First-principles data

NpK$_{3}$Cl$_{6}$ in P2$_{1}$/c, No. 14 was studied in r2SCAN+rVV10, where its electron effective mass m$_{n}$* (density of states) equals 18 mₑ, its N$_{c}$ at 300 K equals 1.9e+21 cm⁻³, its energy separation to the next conduction band of the same spin equals 0.00 eV, its separation between E$_{c}$↑ and E$_{c}$↓ equals 0.77 eV, its valence-band density-of-states effective mass equals 17 mₑ and its effective density of states for holes at T = 300 K equals 1.8e+21 cm⁻³.

UAg$_{2}$Sr$_{2}$S$_{6}$ in C2/m, No. 12 was studied in r2SCAN+rVV10, where its electron effective mass m$_{n}$* (density of states) equals 22 mₑ, its N$_{c}$ at 300 K equals 2.6e+21 cm⁻³, its ΔE to next CB equals 0.30 eV, its hole eff. mass equals 0.81 mₑ, its valence-band density-of-states effective mass equals 1.0 mₑ and its effective density of states for holes at T = 300 K equals 2.5e+19 cm⁻³.

LiNa$_{2}$Br$_{3}$ in C2/m, No. 12 was studied in r2SCAN+rVV10, where its electron effective mass m$_{n}$* (density of states) equals 0.34 mₑ, its N$_{c}$ at 300 K equals 4.9e+18 cm⁻³, its ΔE to next CB equals 1.36 eV, its hole eff. mass equals 2.2 mₑ, its valence-band density-of-states effective mass equals 6.3 mₑ and its effective density of states for holes at T = 300 K equals 4e+20 cm⁻³.

Within r2SCAN+rVV10, RbCsGeOSe$_{2}$ in P$\bar{1}$, No. 2 is found to have an electron effective mass m$_{n}$* (density of states) of 0.43 mₑ, a N$_{c}$ at 300 K of 7e+18 cm⁻³, a ΔE to next CB of 1.16 eV, a hole eff. mass of 3.2 mₑ, a valence-band density-of-states effective mass of 6.6 mₑ and an effective density of states for holes at T = 300 K of 4.3e+20 cm⁻³.

Within r2SCAN+rVV10, Rb2NaAmI6 in R-3m is found to have an electron effective mass m$_{n}$* (density of states) of 1.6 mₑ, a N$_{c}$ at 300 K of 5.2e+19 cm⁻³, an energy separation to the next conduction band of the same spin of 3.21 eV, a separation between E$_{c}$↑ and E$_{c}$↓ of 2.83 eV, a hole eff. mass of 2.2 mₑ and a valence-band density-of-states effective mass of 4.1 mₑ.

Within r²SCAN, LaPO$_{4}$ in P2$_{1}$/c, No. 14 is found to have an electron effective mass m$_{n}$* (density of states) of 25 mₑ, a N$_{c}$ at 300 K of 3.2e+21 cm⁻³, a ΔE to next CB of 0.00 eV, a hole eff. mass of 3.7 mₑ, a valence-band density-of-states effective mass of 3.6 mₑ and an effective density of states for holes at T = 300 K of 1.7e+20 cm⁻³.

Within r2SCAN+rVV10, Na2NpCl6 in P42/mnm is found to have an electron effective mass m$_{n}$* (density of states) of 21 mₑ, a N$_{c}$ at 300 K of 2.5e+21 cm⁻³, an energy separation to the next conduction band of the same spin of 0.00 eV, a separation between E$_{c}$↑ and E$_{c}$↓ of 0.50 eV, a hole eff. mass of 18 mₑ and a valence-band density-of-states effective mass of 15 mₑ.

Within r²SCAN, RhGa$_{2}$Na$_{3}$O$_{6}$ in C2/m, No. 12 is found to have an electron effective mass m$_{n}$* (density of states) of 7.3 mₑ, a N$_{c}$ at 300 K of 4.9e+20 cm⁻³, a ΔE to next CB of 0.13 eV, a hole eff. mass of 6.3 mₑ, a valence-band density-of-states effective mass of 13 mₑ and an effective density of states for holes at T = 300 K of 1.2e+21 cm⁻³.